Simulation summary

Formula; Space group; Case; Theory; Remark; Result
hafnium boride (HfB2); P6/mmm; V_B–H complex, H coordinated by 1 B; DFT-r2SCAN; not checked against measurements; "Eb of interstitial H to the vacancy (no ZPE, Eb > 0 for attraction) 1.93 eV; Eb of interstitial H to the vacancy (with ZPE, Eb > 0 for attraction) 2.01 eV"
wurtzite ZnO(10-10) hydroxylated to 3.0 terminal and 3.0 bridging OH plus 3.0 adsorbed H2O per nm²; -; "surface O atom (bonded to Zn, and to Ti of the adsorbate; 0.1 Å above the adsorbate-free surface's top heavy atom) beside the adsorbed product of the step O-H* + Ti(OiPr)4 → O-Ti(OiPr)3* + iPrOH, at a coverage of 0.75/nm²"; r2SCAN on r2SCAN+rVV10 geometries; the product may have lower forms; "initial-state Bader charge of O (no core hole) -1.12 e; Bader charge of O with the core hole (hole charge included) -0.69 e"
H-covered 2×2 InN(0001) with adsorbed N adatoms; -; "reaction GaCl3(g) + H* → GaCl2* + HCl(g) (exchange with a surface group; the molecule's Cl atom bonds to the surface group's H atom, and the rest of the molecule stays on the surface) at a surface N adatom, A = 1.30 nm² per surface cell"; r2SCAN+rVV10; -; "ΔE_ZPE of adsorption, prior to reaction 0.03 eV; ZPE correction to the reaction energy, separated reactants → separated products -0.12 eV"
bare Si(111) reconstructed 2×2 with adatoms and rest atoms; -; "surface Si atom (bonded to 3 Si, and to C of the adsorbate; 1.1 Å below the adsorbate-free surface's top heavy atom) beside intact adsorbed acetic acid, at a coverage of 0.65/nm²"; r2SCAN+rVV10; "the real surface's full reconstruction is left out; at best metastable, as a reacted form is lower; a bond of the surface opens"; "min. Si-Si bond distance 2.33 Å; length of the longest silicon–silicon bond 2.35 Å; d(Si–C_ads) 1.97 Å"
Ta; Im-3m; unsupported (111) film with a thickness of 2.96 nm, made, 31-layer slab; RPBE on rescaled r2SCAN geometries; not checked against measurements; "excess energy with respect to bulk at 0 K 0.201 eV/atom; (E − E_bulk)/A at 0 K (A the nominal surface area) 2.59 J m⁻²"
Ru; P6_3/mmc; Mn_Ru + N_i defect complex, 96-site cell, d_pair = 4.26 Å, 1 host neighbor in common, CN(N–Ru) = 6; DFT-r2SCAN; the functionals find different magnetic states; "magnetic moment on the Mn atom 3.12 Bohr magnetons; magnetic moment on the N atom 0.00 Bohr magnetons"
P at the Σ9 (114)[1-10] symmetric tilt boundary in face-centred cubic Ir; -; occupying Ir lattice sites, 3.19 solutes per nm²; LAK + Landauer transport; "the same calculation in r2SCAN missed its lab check on pure metals' clean boundaries; a lower structure may exist; may not be converged"; "ΔRA relative to the clean boundary 0.197 fΩ m²; AR 0.767 fΩ m²; ⟨R⟩, average electron reflection probability 60.8 %; conductance per area from the Landauer formula 0.7929 ×10¹⁵ S/m²"
a-GaZnO (Ga:Zn = 2:1); -; "O atom (bonded to 2 Ga and 1 Zn; 2.47 Å from the defect) at an O vacancy holding one H (charge -1; as H on metal; the missing O was bonded to 3 Ga; nearest metals Ga at 1.7 Å, Ga at 1.8 Å, Ga at 2.2 Å, Zn at 2.9 Å and Ga at 3.1 Å)"; LAK on r2SCAN geometries; "such values missed their lab check; a learned potential made the glass; metals trap two of the electrons"; ¹⁷O quadrupolar coupling constant C_Q 4.49 MHz
Al2O3 on arsenic-terminated (001) In0.5Ga0.5As; -; "Al atom (bonded to 1 F at 1.70 Å and 4 O at 1.82 to 2.03 Å; bonded to the added F; 2.3 Å into the amorphous Al2O3 from the interface) at an As dangling bond (backed by one As, one Ga and one In) with added F (charge -2; at the interface) in a stack"; r2SCAN ΔSCF on HSE06 geometries; "atoms' shifts narrowly missed their lab check; one small model of the interface; the alloy is an ordered stand-in; the passivant doesn't stay bonded at the defect; the defect has rebonded away from its first site; the frozen core made Al's shifts 12% off in test molecules"; Al 2p binding energy shift relative to the average inside the defect-free amorphous Al2O3 -1.10 eV
rutile SnO2; -; substitutional chromium on the tin site, net spin moment: 2 μB for charge +2, 1 μB for charge +1; HISS; "the spin is unsure; such barriers missed their lab check, and real ones can be far lower"; "electron capture barrier Eb (classical, CCD, initial charge state q = +2) 0.60 eV; non-radiative electron-capture barrier by Marcus theory, starting from charge state +2 0.55 eV; classical barrier for hole capture at charge state +1 (configuration-coordinate diagram) 0.02 eV; ΔEb for h⁺ capture (Marcus), initial charge state +1 0.02 eV"
hydroxylated monoclinic HfO2 (001) facet with 7.6 μ-OH groups per nm²; -; "O atom (bonded to H and C; donating an H bond to O) of intact adsorbed HCOOH, at a coverage of 0.95/nm²"; r2SCAN ΔSCF on r2SCAN+rVV10 geometries; "not checked against measurements; at best metastable, as a reacted form is lower"; "XPS chemical shift of O 1s vs. O bonded to H and C in the free HCOOH molecule -1.62 eV; ΔEB^IS(O 1s) with respect to O bound to H and C in gaseous HCOOH 0.12 eV; final-state effect on the O 1s CLS relative to gaseous HCOOH (O bonded to H and C) -1.74 eV"
bond scission in MoN(PF3)2* to give MoN(PF3)* and PF3* on a β-Mo2N(001) slab terminated by Mo and N atoms; -; -; RPBE//rev-vdW-DF2; "the barrier may be too low, as DFT didn't follow the whole path; an earlier saddle may be higher"; activation energy from the adsorbed reactant 0.83 eV